Simulation summary

Crystal	Functional	Remark	Static relative permittivity
amorphous Si72Al23Ge5 oxide	r²SCAN	a learned potential made the glass	4.652
melt-quenched amorphous boron silicon aluminum oxide (B₀.₄Si₀.₃₇Al₀.₂₃O₁.₆₈₅)	r²SCAN	a learned potential made the glass	4.450
melt-quenched amorphous Mg₂₁.₂Si₂₁.₂O₄₆.₂N₁₁.₅	r²SCAN	a learned potential made the glass	8.159
melt-quenched amorphous boron aluminum silicon oxide (B₀.₃₉Al₀.₃₅Si₀.₂₆O₁.₆₃)	r²SCAN	a learned potential made the glass	4.567
melt-quenched amorphous aluminum germanium boron oxide (Al₀.₄₅Ge₀.₃₉B₀.₁₆O₁.₆₉₅)	r²SCAN	a learned potential made the glass	7.397
melt-quenched amorphous silicon lanthanum aluminum oxide (Si₀.₆La₀.₂₆Al₀.₁₄O₁.₈)	r²SCAN	a learned potential made the glass	9.027
amorphous Si79B13Mg8 oxynitride with 59% N	r²SCAN	a learned potential made the glass	6.569
melt-quenched amorphous Hf₂₂.₈Si₁₀.₁Sc₅.₈O₃₄.₉N₂₆.₄	r²SCAN	a learned potential made the glass	18.016
melt-quenched amorphous silicon aluminum boron oxide (Si₀.₅₈Al₀.₃₂B₀.₁O₁.₇₉)	r²SCAN	a learned potential made the glass	4.789
melt-quenched amorphous Te-Ge-As (34 at.% Ge and 28 at.% As, balance Te)	r²SCAN	a learned potential made the glass	22.106
amorphous Si65P27Mg8 oxide	r²SCAN	a learned potential made the glass	4.077
melt-quenched amorphous niobium gallium tantalum oxide (Nb₀.₇₁Ga₀.₁₉Ta₀.₁O₂.₃₁)	r²SCAN	a learned potential made the glass	21.707
melt-quenched amorphous niobium aluminum oxide (Nb₀.₆₉Al₀.₃₁O₂.₁₉)	r²SCAN	a learned potential made the glass	16.370
melt-quenched amorphous aluminum hafnium silicon zirconium oxide (Al₀.₄₆Hf₀.₂₄Si₀.₁₇Zr₀.₁₃O₁.₇₇)	r²SCAN	a learned potential made the glass	11.059
melt-quenched amorphous tantalum lanthanum silicon oxide (Ta₀.₆₁La₀.₂₅Si₀.₁₄O₂.₁₈)	r²SCAN	a learned potential made the glass	18.701
melt-quenched amorphous zinc magnesium gallium indium oxide (Zn₀.₆Mg₀.₂₁Ga₀.₁₁In₀.₀₈O₁.₀₉₅)	r²SCAN	a learned potential made the glass	10.909